r2SCAN+rVV10 gives a 2D form of Ga₂TeSe (R3m) (3 layers thick) (remark: doubtful) a valence band maximum below the vacuum level of 5.6 eV.
LDA predicts that a 2D form of In₂SeS (R3m) (2 layers thick) has a calculated energy band gap of 1.0 eV.
PBE predicts that ZnHg₂Te₃(010) (Imm2) (20.6 Å thick film) has a conduction band minimum below the vacuum level of 4.7 eV.
PBE predicts that hR3-calcium disilicide has a near-Fermi-level density of states (DOS, window half-width ≈ 0.2 eV) of 0.234 states/eV per atom and a mean Fermi speed of 4.013 10⁵ m/s.
RPBE predicts that GaAl₂As₃(010) (Imm2) (6.1 Å thick film) (remark: doubtful: it includes the strain energy of another functional's geometry) has a surface energy σ of 0.7 J/m^2.
LDA predicts that Al at the Ge position (Al(Ge)) in Heusler Pd₂LiGe (25% Al substitution) has a near-Fermi-level density of states (DOS, window half-width ≈ 0.4 eV) of 0.430 states/eV per atom.
PBE predicts that a neutral Ge antisite on the Si site (Ge(Si)) in Ge₆Si (C2/m) (supercell of 56 atoms, under silicon-rich conditions) (remark: doubtful) has a defect formation energy of -0.1 eV.
r2SCAN gives P at the C position (P(C)) (next to 2 Hf and 4 Zr) in ZrHfC₂ (P4/mmm) (site fraction 1/16) a lattice parameter a of 3.334 Å, a unit-cell parameter c of 4.711 Å, an average bond length at the dopant site (6 nearest neighbors) of 2.470 Å and a volumetric strain based on volume per atom of 2.589 %.